Calculated properties

| crystal | space group | system | method | bulk modulus B [GPa] | measured |
|---|---|---|---|---|---|
| rhombohedral Li4Eu3GeAs2 | R-3m | - | r²SCAN+rVV10 | 39 | - |
| tetragonal Pd3Ga | I4/mmm | - | PBE | 159 | - |
| YbNiIn2 | Cmcm | - | r²SCAN | 74 | - |
| triclinic Ba3Sn2O6(OH)2 | P1 | - | r²SCAN+rVV10 | 94 | - |
| rhombohedral BiRhCl6 | R-3 | - | r²SCAN+rVV10 | 41 | - |
| CsCd4As3 | R-3m | - | r²SCAN | 39 | - |
| PaOF3 | Cmcm | - | r²SCAN+rVV10 | 52 | - |
| hexagonal BaO | P-6m2 | - | r²SCAN | 74 | BaO (rock salt, Fm-3m): bulk modulus 72 GPa (280 K, adiabatic, Hill average of single-crystal constants, ultrasonic pulse) |
| orthorhombic CaMgZn | Pnma | - | PBE | 35 | - |
| CaRe2Ru2B4 | P-4 | - | PBE | 228 | - |
| Na2CuBe3P3 | P63mc | - | r²SCAN+rVV10 | 64 | - |
| tetragonal Rb2Ag3InTe4 | P4_2/mcm | - | r²SCAN+rVV10 | 26 | - |
| Rh2CrSn | Fm-3m | - | r²SCAN | 189 | - |
| hexagonal YCuSi | P6_3/mmc | - | r²SCAN | 101 | - |
| hexagonal NaNbO2 | P6_3/mmc | - | r²SCAN+rVV10 | 167 | - |
| monoclinic SiPN3 | C2/m | - | r²SCAN | 292 | - |
| C15 TaBe2 | - | - | r²SCAN | 174 | - |
| orthorhombic LaOSe | Cmce | - | r²SCAN+rVV10 | 91 | - |
| MgFeNi2B2 | P62 | no spin | r²SCAN | 210 | - |
| eta-Hf3N2 | R-3m | - | r²SCAN | 223 | - |
| orthorhombic Ti3Sn | Cmcm | no spin | PBE | 116 | - |
| orthorhombic LaGdPt | Pnma | - | r²SCAN | 63 | - |
| Hf2Si2SeS | P4/nmm | - | r²SCAN | 110 | - |
| rhombohedral Hf2VW3 | R-3m | - | PBE | 206 | - |